Calculations on Bi2Sb4O8Te (P-1) with hybrid DFT (HSE06) (remark: without LO-TO splitting) yield a top zone-centre optical mode of 729 1/cm. With PET-OMat-S (machine-learned potential), we obtain for Sc2Cu2C (R-3m) (remark: without LO-TO splitting) a top zone-centre optical mode of 479 1/cm. Calculations on Y2PdAg (P4/mmm) (+2% biaxial strain in the (110) plane, other dimensions held) with hybrid DFT (HSE06) (remark: without LO-TO splitting) yield a top zone-centre optical mode of 154 1/cm. Calculations on Ta2S5 (C2/c) with SevenNet-l3i5+D3(BJ) (machine-learned potential) (remark: without LO-TO splitting) yield a top zone-centre optical mode of 445 1/cm.